r²SCAN gives the crystalline Re3Ni–a-ZrO2 interface, with 2 O/nm² at the interface (remark: a learned potential made the glass) a work function of the parted electrode of 5.249 eV and a unrelaxed work of separation of 2.305 J/m².

r²SCAN predicts that the Ta3Mo–a-ZrO2 interface (remark: a learned potential made the glass) has a work function of the parted electrode of 4.034 eV and a unrelaxed work of separation of 3.667 J/m².

r²SCAN gives the CoZn–a-HfSiO4 interface (remark: a learned potential made the glass) a work function of the parted electrode of 4.092 eV and a unrelaxed work of separation of 0.544 J/m².

r²SCAN predicts that the crystalline MoWN2–a-HfO2 interface, with 7 O/nm² at the interface (remark: a learned potential made the glass) has a work function of the parted electrode of 6.378 eV.

r²SCAN predicts that the HfLu–a-ZrO2 interface (remark: a learned potential made the glass) has a work function of the parted electrode of 3.231 eV and a unrelaxed work of separation of 4.324 J/m².

r²SCAN predicts that the Ta3Y–a-ZrO2 interface (remark: a learned potential made the glass) has a work function of the parted electrode of 3.034 eV and a unrelaxed work of separation of 3.869 J/m².

r²SCAN predicts that the crystalline AlW–a-ZrO2 interface, with 2 O/nm² at the interface (remark: a learned potential made the glass) has a work function of the parted electrode of 4.836 eV and a unrelaxed work of separation of 3.383 J/m².

r²SCAN predicts that the crystalline Ti3Re–a-Al2O3 interface, with 7 O/nm² at the interface (remark: a learned potential made the glass) has a work function of the parted electrode of 3.656 eV and a unrelaxed work of separation of 2.501 J/m².

r²SCAN gives the crystalline TaZrC2–a-ZrO2 interface, with 7 O/nm² at the interface (remark: a learned potential made the glass) a work function of the parted electrode of 5.052 eV.

r²SCAN predicts that the Cd3Rh–a-Al2O3 interface (remark: a learned potential made the glass) has a work function of the parted electrode of 3.767 eV and a unrelaxed work of separation of 0.721 J/m².

r²SCAN predicts that Tc3Ni on amorphous ZrO2 (remark: a learned potential made the glass) has a work function of the parted electrode of 4.343 eV and a unrelaxed work of separation of 2.379 J/m².

r²SCAN gives the crystalline PdRe–a-ZrO2 interface (remark: a learned potential made the glass) a work function of the parted electrode of 4.975 eV and a unrelaxed work of separation of 2.123 J/m².